DFT results

Al7 Ga1 Zn4 in P-3m1 by r2SCAN meta-GGA => average volume of zinc atoms by Bader partitioning 16.6 Å³, average volume of gallium atoms by Bader partitioning 18.1 Å³, average volume of aluminum atoms by Bader partitioning 14.6 Å³
Au3 Fe1 Pd4 in P4/mmm by r2SCAN meta-GGA => average volume of iron atoms by Bader partitioning 10.4 Å³, average volume of palladium atoms by Bader partitioning 15.6 Å³, average volume of gold atoms by Bader partitioning 17.5 Å³
Cs1 Er1 S2 in R-3m by r2SCAN+rVV10 => average volume of cesium atoms by Bader partitioning 34.3 Å³, average volume of erbium atoms by Bader partitioning 15.0 Å³, average volume of sulfur atoms by Bader partitioning 31.2 Å³
Hf6 N5 in C2/m by r2SCAN meta-GGA => average volume of hafnium atoms by Bader partitioning 13.1 Å³, average volume of nitrogen atoms by Bader partitioning 12.0 Å³
Cs1 Gd2 Li1 O4 in Cmcm by r2SCAN meta-GGA => average volume of cesium atoms by Bader partitioning 29.7 Å³, average volume of lithium atoms by Bader partitioning 2.9 Å³, average volume of gadolinium atoms by Bader partitioning 15.4 Å³, average volume of oxygen atoms by Bader partitioning 15.7 Å³
Sc1 Ti2 in Cmcm by r2SCAN meta-GGA => average volume of scandium atoms by Bader partitioning 14.8 Å³, average volume of titanium atoms by Bader partitioning 22.3 Å³
C10H16B2N2O2 in C2/c by r2SCAN+rVV10 => average volume of carbon atoms by Bader partitioning 9.8 Å³, average volume of hydrogen atoms by Bader partitioning 6.6 Å³, average volume of boron atoms by Bader partitioning 5.4 Å³, average volume of oxygen atoms by Bader partitioning 15.1 Å³, average volume of nitrogen atoms by Bader partitioning 13.3 Å³
C19H7BF10O in P-1 by r2SCAN+rVV10 => average volume of carbon atoms by Bader partitioning 9.2 Å³, average volume of hydrogen atoms by Bader partitioning 6.4 Å³, average volume of boron atoms by Bader partitioning 2.4 Å³, average volume of oxygen atoms by Bader partitioning 13.6 Å³, average volume of fluorine atoms by Bader partitioning 15.0 Å³